Calculated properties

r2SCAN ΔSCF on r2SCAN+rVV10 geometries run on hydroxylated (001) surface of monoclinic HfO2 with 7.6 bridging OH groups per nm², N atom (in C8H25N4Sn; bonded to 2 C and Sn; accepting an H bond from O) of reacted Sn(NMe2)4 (turned into C8H25N4Sn (with H from the slab, on Hf and O)), coverage 0.95 × 10¹⁴ cm⁻² (remark: its lab check passed, but had no case like this; other products may be lower) finished: N 1s core ionization energy (relative to the vacuum level of the surface with no adsorbate, calibrated using one experimental peak) = 403.31 eV
HSE06 ΔSCF run on simulation model 2 of a non-crystalline SiO2 layer over non-crystalline InGaZnO4, added N atom (bonded to 1 O at 1.45 Å, 1 Ga at 1.91 Å, 1 Zn at 1.96 Å and 1 In at 2.17 Å; 2.2 Å into the amorphous InGaZnO4 from the interface) at an O vacancy with added N (charge +1; 2.2 Å into the amorphous InGaZnO4 from the interface) in a stack (remark: atoms' shifts narrowly missed their lab check; one small model of the interface; includes a wider rearrangement of the stack; atoms move off their sites) finished: N 1s peak position (binding energy, amorphous InGaZnO4 VBM at zero, calibrated to one experimental peak) = 396.27 eV
RPBE ΔSCF on r2SCAN+rVV10 geometries run on bare, unpassivated (100) TiN, surface N atom (bonded to 5 Ti, and to Si of the adsorbate; 0.1 Å above the adsorbate-free surface's top heavy atom) beside the adsorbed product of the step SiCl3* → SiCl2* + Cl* (earlier: Si2Cl6 dissociates at its bond to SiCl3; SiCl3 = trichlorosilyl), coverage 0.86 × 10¹⁴ cm⁻² (remark: its lab check passed, but had no case like this; the program warned about the relaxation's electronic state; the product may have lower forms) finished: BE(N 1s) relative to the Fermi edge with single-line experimental calibration = 397.27 eV, N 1s binding energy shift relative to the substrate peak = 0.05 eV
HSE06 ΔSCF on r2SCAN+rVV10 geometries run on bare Ge(100) in the p(2×2) buckled-dimer reconstruction, N atom (in C6H18N3Sn; bonded to 2 C and Sn, and to Ge of the surface; one of 2 alike) of reacted Sn(NMe2)4 (split into C6H18N3Sn (on Ge) and C2H6N (on Ge)), coverage 0.78 × 10¹⁴ cm⁻² (remark: its lab check passed, but had no case like this; other products may be lower) finished: N 1s core ionization energy (relative to the vacuum level of the surface with no adsorbate, calibrated using one experimental peak) = 403.63 eV
PBEsol ΔSCF on r2SCAN+rVV10 geometries run on clean NiSi(010) slab (Miller indices referred to the Pnma cell with b shortest), N atom (bonded to 2 C and Hf, and to Si of the surface) of intact adsorbed HfCp(NMe2)3, coverage 0.44 × 10¹⁴ cm⁻² (remark: its lab check passed, but had no case like this; the thin slab distorts; the surface is metastable, as it has a lower form) finished: BE(N 1s) relative to the Fermi edge with single-line experimental calibration = 399.70 eV
PBEsol ΔSCF on r2SCAN+rVV10 geometries run on hydroxylated (-111) surface of monoclinic ZrO2 with 4.5 bridging OH groups per nm², N atom (in C9H17N2O3Zr; bonded to 2 C and Zr, and to Zr of the surface; one of 2 alike) of the adsorbed product of the step O-Zr(C5H5)(NMe2)2* + O3 → O-Zr(C5H5)(NMe2)(NMeCH2-OOOH)* (earlier: ZrCp(NMe2)3 binds at O-H and loses NMe2 as HNMe2), coverage 0.75 × 10¹⁴ cm⁻² (remark: its lab check passed, but had no case like this; the product may have lower forms) finished: N 1s core ionization energy (relative to the vacuum level of the surface with no adsorbate, calibrated using one experimental peak) = 402.88 eV
PBEsol ΔSCF on r2SCAN+rVV10 geometries run on bare β-Si3N4(0001), N atom (in C6H18N3Ti; bonded to 2 C and Ti, and to Si of the surface; one of 2 alike) of reacted Ti(NMe2)4 (split into C6H18N3Ti (on N and Si) and C2H6N (on Si)), coverage 0.67 per nm² (remark: its lab check passed, but had no case like this; the surface is metastable, as it has a lower form; other products may be lower) finished: N 1s core ionization energy (relative to the vacuum level of the surface with no adsorbate, calibrated using one experimental peak) = 404.62 eV, N 1s binding energy shift relative to the substrate peak = 1.81 eV
RPBE ΔSCF on r2SCAN+rVV10 geometries run on bare Cu(100) surface, N atom (bonded to N and O, and to Cu of the surface) of intact adsorbed N2O, coverage 0.99 × 10¹⁴ cm⁻² (remark: at best metastable, as a reacted form is lower) finished: BE(N 1s) relative to the Fermi edge with single-line experimental calibration = 399.77 eV
HSE06 ΔSCF on r2SCAN+rVV10 geometries run on amorphous SiO2 with a surface fluorine density of 4.1 nm⁻², N atom (bonded to 2 C and Hf; N-C 1.45 to 1.46 Å, N-Hf 2.09 Å) of intact adsorbed HfCp(NMe2)3, coverage 0.69 × 10¹⁴ cm⁻² (remark: its lab check passed, but had no case like this; one small patch, and a learned potential made the glass; the surface is metastable, as it has a lower form) finished: N 1s core ionization energy (relative to the vacuum level of the surface with no adsorbate, calibrated using one experimental peak) = 403.35 eV
RPBE ΔSCF on r2SCAN+rVV10 geometries run on Ru(0001)-(2×2) with 0.25 ML of O in hcp sites, N atom (bonded to H and 2 C, and to Ru of the surface) of intact adsorbed HNEtMe, coverage 0.99 × 10¹⁴ cm⁻² (remark: its lab check passed, but had no case like this) finished: BE(N 1s) relative to the Fermi edge with single-line experimental calibration = 399.65 eV
RPBE ΔSCF on r2SCAN+rVV10 geometries run on bare Pd(111) surface, N atom (bonded to 2 C, and to Pd of the surface) of intact adsorbed pyridine, coverage 0.95 × 10¹⁴ cm⁻² (remark: its lab check passed, but had no case like this) finished: BE(N 1s) relative to the Fermi edge with single-line experimental calibration = 397.86 eV
r2SCAN ΔSCF on HSE06 geometries run on nitrided SiO2 film on the polar 4H-SiC surfaces, N atom (bonded to 3 Si at 1.77 to 1.82 Å; 2.9 Å from the defect's centre; 0.9 Å into the 4H-SiC from the interface at the C face (000-1) of 4H-SiC) at interstitial H (charge -1; 0.2 Å into the amorphous SiO2 from the interface at the C face (000-1) of 4H-SiC) in a stack (remark: atoms' shifts narrowly missed their lab check; one small model of the interface; atoms move off their sites) finished: N 1s CEBE (zero at EV of 4H-SiC, scale calibrated to one measured line) = 396.28 eV
PBEsol ΔSCF on r2SCAN+rVV10 geometries run on bare Co(0001) surface, N atom (in CH3N; bonded to C, and to 3 Co of the surface) of the adsorbed product of the step NMe2* → NMe* + CH3* (earlier: NMe2 is adsorbed alone), coverage 1.19 × 10¹⁴ cm⁻² (remark: its lab check passed, but had no case like this; the product may have lower forms) finished: BE(N 1s) relative to the Fermi edge with single-line experimental calibration = 397.31 eV
PBEsol ΔSCF on r2SCAN+rVV10 geometries run on (010)-oriented β-Ga2O3 with a hydroxylated surface (terminal OH: 5.8 × 10¹⁴ cm⁻², bridging OH: 5.8 × 10¹⁴ cm⁻²), N atom (in C11H25HfN3; bonded to H, 2 C and Hf; donating an H bond to O) of reacted HfCp(NMe2)3 (turned into C11H25HfN3 (with H2 from the slab, on O)), coverage 0.73 × 10¹⁴ cm⁻² (remark: its lab check passed, but had no case like this; other products may be lower) finished: N 1s core ionization energy (relative to the vacuum level of the surface with no adsorbate, calibrated using one experimental peak) = 404.92 eV